With r²SCAN, we obtain for MoTeO₆ (space group No. 7) a clamped-ion dielectric permittivity ε(∞) of 5.56, a minimum optical vibrational frequency of 83 cm⁻¹, a wavenumber of the highest vibrational mode at the Brillouin zone center with TO–LO splitting of 1037 cm⁻¹, a refractive index for light polarised along the slowest principal axis of 2.49 and a largest principal value of Z*(Mo) of 8.26 e.
With an independent-particle absorption spectrum (r2SCAN, shifted to HSE06's gap), we obtain for HgWO₄ (mercury(II) tungstate) (space group No. 15) a birefringence Δn at 589 nm of 0.265, a n at 589 nm of 2.24 and a calculated absorption onset offset E_onset − Eg of 0.40 eV.
Calculations on Hg₂Mo₂O₇ (space group No. 2) with r2SCAN with independent particles and HSE06's gap, at long wavelengths yield a long-wavelength birefringence in the independent-particle approximation of 0.361 and a static refractive index in the independent-particle approximation of 2.41.
Calculations on La₂ThIn (space group No. 123) with PBEsol yield a density ρ of 8.68 g/cm3 and an electronic DOS g(EF) of 1.43 per eV per atom.